Calculated properties

- CH3C(O)NCH* on Ru(10-15): rev-vdW-DF2 net adsorbate charge (Bader partitioning of the electron density) -0.81 e, ΔΦ (after minus before adsorption) at one adsorbate per 1.35 nm² -0.43 eV, harmonic ν_max of the adsorbate 3064 cm^-1
- NO on amorphous Si3N4 (4.3 NH2 and 4.3 NH per nm²), undissociated, 0.86 molecules/nm²: r²SCAN+rVV10 (remark: one small patch, and a learned potential made the glass; the surface is metastable, as it has a lower form) Bader net charge on the adsorbed molecule or its fragments -0.14 e, adsorbate-induced shift of the vacuum level 0.19 eV, adsorbate magnetic moment, Hirshfeld spin analysis, magnitude 0.98 μB
- atomic Rh adsorbed on Rh(111): rev-vdW-DF2 net adsorbate charge (Bader partitioning of the electron density) 0.01 e, ΔΦ (after minus before adsorption) at one adsorbate per 1.01 nm² -0.40 eV, harmonic ν_max of the adsorbate 185 cm^-1
- adsorption system of H2O on hydroxylated Al2O3(0001) (α phase), 15.3 bridging OH nm^-2, undissociated, 0.73 molecules/nm²: r²SCAN+rVV10 Bader net charge on the adsorbed molecule or its fragments -0.02 e, adsorbate-induced shift of the vacuum level 0.23 eV
- (2,4-dimethylpentadienyl)(ethylcyclopentadienyl)ruthenium adsorbed on Si(100)-(2×1), with one H on each dimer atom, undissociated, 0.85 molecules/nm²: r²SCAN+rVV10 Bader net charge on the adsorbed molecule or its fragments 0.00 e, adsorbate-induced shift of the vacuum level -0.42 eV
- Mo(cyclo[CCHCHCHCH])(ads) on molybdenum (110): rev-vdW-DF2 net adsorbate charge (Bader partitioning of the electron density) -0.98 e, ΔΦ (after minus before adsorption) at one adsorbate per 1.12 nm² -0.62 eV, harmonic ν_max of the adsorbate 3072 cm^-1
- Ta(NtBu)(NEt2)3 adsorbed on W(110), with half a layer of O in threefold hollows (2×1), coverage 0.59 per nm², intact: r²SCAN+rVV10 Bader net charge on the adsorbed molecule or its fragments 0.30 e, adsorbate-induced work function change -1.44 eV
- CH3N(C)CH2CH2N(CH2)CH3 adsorbed on Al/Co-terminated CoAl(110): rev-vdW-DF2 net adsorbate charge (Bader partitioning of the electron density) -1.15 e, ΔΦ (after minus before adsorption) at one adsorbate per 0.91 nm² -1.71 eV, harmonic ν_max of the adsorbate 3032 cm^-1